DFT results

[r2SCAN+rVV10] atomic H adsorbed on Si(100)-(2×1), with one OH and one H on each dimer, and every OH on the same side of the row, adsorbate surface density 0.85 × 10¹⁸ m⁻² (remark: a bond of the surface opens): shortest bond from adsorbate H to surface Si = 1.49 Å
[rev-vdW-DF2] hydrogen adatom on silicon-precovered iridium (111) (16.5 × 10¹⁴ Si atoms/cm²), periodic surface cell of 1.03 square nanometres (remark: the layer has a lower arrangement that the search missed; the layer is metastable): shortest bond from adsorbate H to surface Si = 1.50 Å
[rev-vdW-DF2] atomic H adsorbed on Si-terminated tetragonal MoSi2(112) precovered with 2.4 N(CH3)2 per nm², 1.24 nm² cell: shortest bond from adsorbate H to surface Si = 1.51 Å
[rev-vdW-DF2] hydrogen adatom on silicon-precovered ruthenium (0001) (15.7 × 10¹⁴ Si atoms/cm²), periodic surface cell of 1.59 square nanometres (remark: the search may have missed a lower arrangement of the layer): shortest bond from adsorbate H to surface Si = 1.50 Å